First-principles data

[PBE0-D3(BJ)] gaseous MoCl5(thf), thf: tetrahydrofuran: shortest Mo-Cl distance, centre to ligand = 2.244 angstrom, upper end of the range of central Mo to ligand Cl distances = 2.308 angstrom, coordination bond length Mo-O, central atom to ligand = 2.163 angstrom, q(Mo) of the central atom, IAO = 1.27 e, q(Mo) of the central atom from Bader analysis = 2.22 e
[ωB97X-D3(BJ)] gaseous MoCl4(OEt)⁺, singlet, cation of: tetrachloro(ethoxo)molybdenum (remark: the ion is at best metastable): min. Mo-Cl distance (centre to ligand) = 2.170 angstrom, center-to-ligand d_max(Mo–Cl) = 2.234 angstrom, distance between Mo and O = 1.765 angstrom, smallest chlorine–molybdenum–chlorine angle = 85 deg, largest Cl–Mo–Cl bond angle = 124 deg, smallest Cl–Mo–O valence angle = 84 deg
[ωB97X-D3(BJ)] gaseous MoCl4(OH)⁺, singlet, cation of: tetrachloro(hydroxo)molybdenum: min. Mo-Cl distance (centre to ligand) = 2.163 angstrom, center-to-ligand d_max(Mo–Cl) = 2.251 angstrom, distance between Mo and O = 1.799 angstrom, smallest chlorine–molybdenum–chlorine angle = 83 deg, largest Cl–Mo–Cl bond angle = 123 deg, smallest Cl–Mo–O valence angle = 82 deg
[ωB97X-D3(BJ)] gaseous MoCl4(NEt2)⁻, triplet, anion of: tetrachloro(diethylamido)molybdenum: min. Mo-Cl distance (centre to ligand) = 2.331 angstrom, center-to-ligand d_max(Mo–Cl) = 2.408 angstrom, distance between Mo and N = 1.877 angstrom, smallest chlorine–molybdenum–chlorine angle = 88 deg, largest Cl–Mo–Cl bond angle = 168 deg, smallest Cl–Mo–N valence angle = 96 deg